| crystal | system | theory | remark | minimum eigenvalue of ΔPij = Pij(saddle) − ⟨Pij(ground state)⟩, averaged over orientations, P being the elastic dipole tensor (positive for expansion) [eV] | intermediate principal component of the activation elastic dipole, saddle point minus orientation-averaged ground state (positive if it expands the crystal) [eV] | ΔP_max, largest principal elastic dipole of the transition state after subtracting the orientation-averaged ground-state dipole (positive for dilatation of the crystal) [eV] |
|---|---|---|---|---|---|---|
| bromellite (beryllium oxide) | Br_i migration, path: the lowest for long-range travel within one plane, charge +1 | DFT-PBEsol | a rival form or path lies close; not checked against measurements | -8.2 | -0.3 | 4.8 |
| cubic yttria | Ru_i migration, path: the lowest for long-range travel, charge +1 | DFT-PBEsol | a change of spin could lower the barrier; the supercell may bias an open shell's anisotropy; not checked against measurements | -5.6 | 7.2 | 9.5 |